{"formula": "NiMgO3", "sg": "R-3", "case": "neutral missing O atom (V_{O}), 40-atom simulation cell", "xc": "EV93", "net μ_spin per cell [Bohr magnetons]": 1.991, "highest spin moment of any atom [Bohr magnetons]": 0.666}